tetragonal LaCoC (space group P4$_2$/mmc) / PBEsol / shear modulus 41 GPa / Young's modulus 112 GPa
Fe2CuAuP2 (space group Cm) / r²SCAN+rVV10 / net moment 0.0 μB per atom
orthorhombic Zr$_4$PtB$_6$ (space group Cmmm) / r2SCAN / density 8.02 g/cm³ / energy above competing phases 69 meV/atom / cohesive energy 6.98 eV/atom / states at Fermi level 0.22 per eV per atom
orthorhombic CdZn$_2$TeSe$_2$ (space group Cmc2$_1$), (310) surface / r²SCAN+rVV10 / surface energy 0.4 J/m²
hexagonal LiMnP (space group P$\bar{6}$2m), (11$\bar{2}$2) surface / r2SCAN / surface energy 0.8 J/m²
NiFeHTeO6 (space group Pc) / r²SCAN+U / shear modulus 89 GPa / Young's modulus 222 GPa
rhombohedral Sn$_3$O$_2$ (space group R$\bar{3}$m) / r²SCAN+rVV10 / theoretical band gap 0.0 eV
trigonal Hf$_3$V$_7$MnAl (space group P3m1), double counting: fixed, bands: r2scan, kelvin: 600 / r²SCAN+DMFT at 600 K with a fixed double counting / magnetic ions' share of the states at the poorer edge of the gap by DMFT, taken as 0 if there is no gap or a wide band sets it 0.00 %
orthorhombic Na$_3$Mn$_2$P$_3$ (space group Pmma) / r2SCAN / volume 19 Å³ per atom
ScTi3O6 (space group P-62m) / r²SCAN+U / density 4.26 g/cm³ / energy above competing phases 191 meV/atom / states at Fermi level 0.17 per eV per atom
monoclinic VB$_2$O$_4$ (space group Cc) / r²SCAN+U / energy of formation -2.5 eV per atom
trirutile-type Li2MoF6 (space group P42/mnm) / r²SCAN+U+rVV10 / density 3.81 g/cm³ / energy above competing phases -43 meV/atom
trigonal Zr$_7$B$_8$N$_3$ (space group P$\bar{3}$m1) / r2SCAN / energy of formation -1.3 eV per atom
orthorhombic Nd$_2$EuVSe$_6$ (space group Pnn2) / r2SCAN (remark: 4f levels left out) / theoretical band gap 0.0 eV
monoclinic YBiIn$_2$O$_6$ (space group P2$_1$/m) / r²SCAN+rVV10 / net moment 0.0 μB per atom
monoclinic BiAl3Te6 (space group C2) / r²SCAN+rVV10 / density 5.11 g/cm³ / energy above competing phases 85 meV/atom / cohesive energy 3.26 eV/atom
orthorhombic SbAsS$_3$ (space group Pnma) / HSE06+D3 / theoretical least direct gap 1.27 eV / density 4.51 g/cm³ [measured: SbAsS3 (getchellite, P21/c): density = 3.92 g/cm³]
rhombohedral ZnInAsTe (space group R3m) / r²SCAN+rVV10 / shear modulus 26 GPa / Young's modulus 67 GPa
MnRu2O6 (space group P-31m) / r²SCAN+U / bulk modulus 114 GPa
orthorhombic ZrCo$_3$Ge$_3$ (space group Cmcm) / r2SCAN / largest atomic moment 1.21 μB / magnetisation 0.34 T / size of the spin polarisation at Fermi level 38 % / lead of parallel spins over the best other order 5 meV per magnetic atom
cubic Cs$_5$Bi$_3$Br$_{10}$F$_4$ (space group Fm$\bar{3}$m), (100) surface / r2SCAN / ionization potential 5.2 eV
monoclinic MnTiO(PO$_4$) (space group C2/c) / r²SCAN+U / net moment 0.0 μB per atom
CuFeCrO3 (space group P-1) / r²SCAN+U / volume 11 Å³ per atom
triclinic zinc pyrovanadate (Zn$_2$V$_2$O$_7$) (space group P$\bar{1}$), wavelength: 589 / HSE06 with independent particles / absorption coefficient at 589 nm on HSE06's bands 0 per μm / electronic permittivity by independent particles on HSE06's bands 4.33 / Abbe number on HSE06's bands 23.9